- tetragonal CaLa2S4 (I-42d): at 0 K, r2SCAN largest component of the clamped Pockels tensor 0.84 pm/V, maximum clamped n³r/ε (ε along the applied field) 0.70 pm/V, constant-strain EO figure of merit n³r in the most favorable direction 14.3 pm/V
- orthorhombic Rb2TeS2 (Imm2): at 0 K, r2SCAN+rVV10 largest component of the clamped Pockels tensor 38.39 pm/V, largest product of refractive index cubed and clamped Pockels coefficient 568.6 pm/V, n³r^S/ε in the optimum orientation (ε ∥ applied field) 41.36 pm/V
- trigonal KAlW2O8 (P-3m1): at 0 K, the Pockels tensor largest component of the clamped Pockels tensor 0.00 pm/V, maximum clamped n³r/ε (ε along the applied field) 0.00 pm/V, constant-strain EO figure of merit n³r in the most favorable direction 0.0 pm/V
- rhombohedral AgBe3ScS5 (R3m): at 0 K, r2SCAN largest component of the clamped Pockels tensor 1.41 pm/V, constant-strain EO figure of merit n³r in the most favorable direction 22.2 pm/V, maximum clamped n³r/ε (ε along the applied field) 1.97 pm/V
- monoclinic W2O3(BO3)2 (Pc): at 0 K, r2SCAN largest component of the clamped Pockels tensor 16.65 pm/V, largest product of refractive index cubed and clamped Pockels coefficient 96.6 pm/V, n³r^S/ε in the optimum orientation (ε ∥ applied field) 14.72 pm/V
- orthorhombic CsCN3H4 (Pnma): at 0 K, the Pockels tensor largest component of the clamped Pockels tensor 0.00 pm/V, maximum clamped n³r/ε (ε along the applied field) 0.00 pm/V, constant-strain EO figure of merit n³r in the most favorable direction 0.0 pm/V
- orthorhombic ordered Sc0.5Al0.5N (Pmc2_1): at 0 K, r2SCAN largest component of the clamped Pockels tensor 2.03 pm/V, constant-strain EO figure of merit n³r in the most favorable direction 25.3 pm/V, maximum clamped n³r/ε (ε along the applied field) 1.71 pm/V
- monoclinic Na2Nb4O11 (Cm): at 0 K, r2SCAN largest component of the clamped Pockels tensor 57.22 pm/V, largest product of refractive index cubed and clamped Pockels coefficient 604.6 pm/V, n³r^S/ε in the optimum orientation (ε ∥ applied field) 14.20 pm/V
- KZn2(BO3)Br2 (R32): at 0 K, r2SCAN largest component of the clamped Pockels tensor 0.49 pm/V, maximum clamped n³r/ε (ε along the applied field) 0.43 pm/V, constant-strain EO figure of merit n³r in the most favorable direction 1.9 pm/V
- tetragonal Li2CdZnP2 (P-4m2): at 0 K, r2SCAN largest component of the clamped Pockels tensor 6.09 pm/V, largest product of refractive index cubed and clamped Pockels coefficient 165.4 pm/V, n³r^S/ε in the optimum orientation (ε ∥ applied field) 10.49 pm/V
- monoclinic NaZnNb3O9 (Cc): at 0 K, r2SCAN largest component of the clamped Pockels tensor 34.98 pm/V, constant-strain EO figure of merit n³r in the most favorable direction 400.5 pm/V, maximum clamped n³r/ε (ε along the applied field) 10.55 pm/V
- tetragonal HgCdSiTe4 (I-4): at 0 K, r2SCAN+rVV10 largest component of the clamped Pockels tensor 9.22 pm/V, constant-strain EO figure of merit n³r in the most favorable direction 286.3 pm/V, maximum clamped n³r/ε (ε along the applied field) 19.30 pm/V
- monoclinic Ag2ZnSiS4 (Pc): at 0 K, r2SCAN largest component of the clamped Pockels tensor 2.83 pm/V, n³r^S/ε in the optimum orientation (ε ∥ applied field) 4.78 pm/V, largest product of refractive index cubed and clamped Pockels coefficient 41.3 pm/V
- NaPbF3 (R3c): at 0 K, r2SCAN largest component of the clamped Pockels tensor 9.84 pm/V, constant-strain EO figure of merit n³r in the most favorable direction 43.9 pm/V, maximum clamped n³r/ε (ε along the applied field) 3.15 pm/V
- monoclinic Cd(NO3)Br (Pc): at 0 K, r2SCAN+rVV10 largest component of the clamped Pockels tensor 17.38 pm/V, largest product of refractive index cubed and clamped Pockels coefficient 90.1 pm/V, n³r^S/ε in the optimum orientation (ε ∥ applied field) 7.69 pm/V
- triclinic NaLiW2N2F8 (P1): at 0 K, r2SCAN largest component of the clamped Pockels tensor 18.03 pm/V, constant-strain EO figure of merit n³r in the most favorable direction 114.9 pm/V, maximum clamped n³r/ε (ε along the applied field) 13.16 pm/V